compound & symmetry & theory & remark & result \\
\hline
Al4HfNb & No. 216 & r2SCAN & - & calculated bandgap 0.00 eV \\
AlAuIn4Te8 & No. 111 & mBEEF & doubtful: it includes the strain energy of another functional's geometry & ΔHf -0.41 eV atom⁻¹ \\